Computed values

Formula & Symmetry & experimental value & Theory & E$_{form}$ [eV/atom] \\
\hline
MgZr$_{4}$N$_{6}$ & #5 & - & HSE & -1.6 \\
Ni$_{2}$MnS$_{3}$ & #164 & - & r²SCAN & -0.7 \\
Cu$_{3}$Ta$_{7}$O$_{19}$ & #11 & - & r2SCAN+U & -2.8 \\
NaInO$_{2}$ & #166 & - & r²SCAN & -1.9 \\
ZrTa2B6 & P6/mmm & - & r²SCAN & -0.8 \\
VMo$_{3}$N$_{4}$ & #186 & - & r²SCAN & -0.7 \\
MoAlB$_{4}$ & #191 & - & r²SCAN & -0.2 \\
Mg$_{2}$HfZr$_{3}$N$_{6}$ & #5 & - & r²SCAN & -1.7 \\
GaAl4 & P-3m1 & - & r²SCAN & 0.0 \\
Ta$_{2}$CdC & #194 & - & r²SCAN & -0.4 \\
Li$_{2}$PdGa & #216 & - & r²SCAN & -0.5 \\
LaGaN$_{2}$ & #33 & - & r²SCAN & -1.0 \\
ScTiO$_{3}$ & #9 & - & HSE & -3.4 \\
AgAlSe$_{2}$ & #19 & - & r2SCAN+rVV10 & -0.7 \\
WC-type MoN & P-6m2 & MoN (phase not stated): formation enthalpy = -17 kcal/mol & r2SCAN+rVV10 & -0.5 \\
Ga$_{4}$Sb$_{3}$Se$_{4}$ & #149 & - & r2SCAN+rVV10 & -0.4 \\
BiS & #225 & - & GGA-PBEsol & -0.1 \\
Ag$_{2}$CdSnSe$_{4}$ & #31 & Ag2CdSnSe4 (orthorhombic, Cmc21): formation enthalpy = -0.3897 eV/atom (298 K, EMF) & r²SCAN & -0.4 \\
TiW$_{6}$Re$_{3}$ & #123 & - & r²SCAN & -0.1 \\
Ca$_{3}$Bi$_{2}$Sc$_{3}$Se$_{4}$ & #164 & - & r2SCAN+rVV10 & -1.7 \\
Al$_{6}$TeO$_{12}$ & #12 & - & HSE & -2.7 \\
Rb$_{4}$Cd$_{7}$In$_{3}$Sb$_{13}$ & #160 & - & r2SCAN+rVV10 & -0.3 \\
Y$_{4}$Al$_{2}$O & #139 & - & r²SCAN & -1.1 \\
Zn$_{2}$HfSe$_{4}$ & #82 & - & r2SCAN+rVV10 & -0.9 \\